DFT results

According to DFT (PBE), Ge2SnSiO8 (P1) (remark: doubtful: it includes the strain energy of another functional's geometry) has an enthalpy of mixing ΔH_mix from the C2 end members GeSiO₄ and GeSnO₄ of -3.537 meV atom⁻¹.